formula; case; theory; remark; N 1s BE (vs. E_vac of the adsorbate-free surface, one-point calibration to experiment) [eV]
hydroxylated monoclinic HfO2(-111) surface (2.3 terminal OH/nm², 2.3 bridging OH/nm²); "N atom (in C16H40N4Ta; bonded to H, 2 C and Ta; donating an H bond to O) of reacted Ta(NtBu)(NEt2)3 (turned into C16H40N4Ta (with H from the slab, on O)), coverage 0.57 per nm²"; PBEsol ΔSCF on r2SCAN+rVV10 geometries; "its lab check passed, but had no case like this; other products may be lower"; 404.47